Crystal	Symmetry	Case	Method	Remark	Formation energy per atom [eV/atom]	expt.
CrNbSe4	Pmn21	-	WC	doubtful: it includes the strain energy of another functional's geometry	-0.65	-
TaW2MoS8	P1, No. 1	-	PBE+D3(BJ)	-	-1.02	-
MoRu3Si4	P-6m2, No. 187	-	AM05	doubtful: it includes the strain energy of another functional's geometry	-0.54	-
nantokite (copper(I) chloride)	-	-	DFT-r2SCAN	-	-0.55	formation enthalpy = -134.7 kJ/mol, or -0.698 eV/atom (zincblende, 298 K)
Hg3BiSbS2Cl8	Cm, No. 8	-	PBEsol+D3(BJ)	doubtful: it includes the strain energy of another functional's geometry	-0.82	-
Li4NCl	R-3m	-	DFT (LDA)	doubtful: it includes the strain energy of another functional's geometry	-1.08	-
Ba2ZnAsBi	Ima2, No. 46	-	DFT-PBE	-	-0.85	-
4H-NbSe2	P-6m2	sheet, 1 layer	rev-vdW-DF2	doubtful: it includes the strain energy of another functional's geometry	-0.76	-
W2Mo2S5Te3	Cm	-	DFT-PBE	doubtful: it includes the strain energy of another functional's geometry	-0.58	-
LiNiAl2	Fm-3m, No. 225	-	DFT-PBE	-	-0.47	-
Nb3CN2	P-6m2, No. 187	-	MACE-MPA-0 (machine-learned potential)	-	-0.74	-
boron arsenide	P6_3/mmc, No. 194	-	DFT (LDA)	-	0.44	-
Sr4Sn2BiSbP4	I4mm	-	r2SCAN+SOC	-	-0.84	-
Ta3NbO10	Pm	-	DFT (LDA)	doubtful: it includes the strain energy of another functional's geometry	-3.02	-
ordered Zr0.25Ti0.75N	P4/mmm, No. 123	-	DFT-PBE	doubtful: it includes the strain energy of another functional's geometry	-1.89	-
ordered In0.75Ga0.25Sb	P-43m, No. 215	-	DFT-PBEsol	-	-0.09	-
ordered Sn0.75Si0.25O2	R-3, No. 148	-	DFT-PBE	-	-1.68	-
Fe2InSb	P2_1, No. 4	-	PET-OMat-S (machine-learned potential)	-	0.26	-
Tl2Ga2Se2TeS	Fmm2, No. 42	-	DFT-PBE	doubtful: it includes the strain energy of another functional's geometry	-0.49	-
Bi2Sb2S3Te2Se	Cm, No. 8	-	DFT-r2SCAN	doubtful: it includes the strain energy of another functional's geometry	-0.24	-
Ge3Sn3P2N6	P-6, No. 174	-	PET-MAD-S 1.6 (machine-learned potential)	-	0.18	-
LiSr2Ca2GaAs4	Cm, No. 8	-	DFT-PBEsol	doubtful: it includes the strain energy of another functional's geometry	-0.98	-
ScInTa2O8	P2	-	DFT-r2SCAN	-	-3.08	-
CoNi2Al3	P2_1/m, No. 11	-	DFT (LDA)	doubtful: it includes the strain energy of another functional's geometry	-0.65	-
Ti4Al3Si4Ge	C2, No. 5	-	SCAN	doubtful: it includes the strain energy of another functional's geometry	-0.42	-
BaSrLaRuO6	R3, No. 146	-	optB88-vdW	-	-2.77	-
nitratine (NaNO3)	R-3c	-	DFT-PBEsol	-	-1.06	formation enthalpy = -467.9 kJ/mol (298 K)
Ga2Al2SbP3	P3m1, No. 156	-	DFT (LDA)	doubtful: it includes the strain energy of another functional's geometry	-0.33	-
Fe2CoNi	Pmmm, No. 47	-	DFT-PBE	-	0.00	-
CuSnO2	P4mm	-	SevenNet-l3i5 (machine-learned potential)	doubtful: it includes the strain energy of another functional's geometry	-0.85	-
ZrMoW2Te8	Pm, No. 6	-	PET-OMat-S (machine-learned potential)	doubtful: it includes the strain energy of another functional's geometry	-0.24	-
CsRbAg2F6	I422, No. 97	-	AM05	doubtful: it includes the strain energy of another functional's geometry	-1.82	-